Crystal; Symmetry; Theory; Theoretical band gap [eV]
monoclinic ordered Ga0.25Al0.75P0.5Sb0.5; Cm, #8; DD-r2SCANH; 1.2